Simulation summary

When the $\mathrm{Se_{O}}$ defect in indium gallium zinc oxide InGaZnO$_{4}$ [P2/m, no. 10] (Ga and Zn ordered in rows, charge +3, spin 1/2, on the O site with 1 Ga and 3 In at a mean 2.15 Å, about C1 symmetry, nucleus: In with 6 O at 2.14 to 2.22 Å, 4.19 Å from the atom with the most spin) is calculated with r2SCAN on HSE06 geometries (remark: this charge is never the stable one), the e²Qq/h of ¹¹⁵In is 124 MHz and the Voronoi spin population of the atom is 0.008 electrons.

We ran PBEsol on HSE06 geometries on the $\mathrm{Zn_{In}}$ defect in cubic In$_{2}$O$_{3}$ (charge 0, spin 1/2, on the In site with 6 O at a mean 2.19 Å, about C2 symmetry, nucleus: In with 6 O at 2.17 to 2.22 Å, 2.22 Å from the atom with the most spin, mean of 2 alike) (remark: a lower, rearranged state exists) and found that its e²Qq/h of ¹¹⁵In is 145 MHz and its Voronoi spin population of the atom is -0.002 electrons.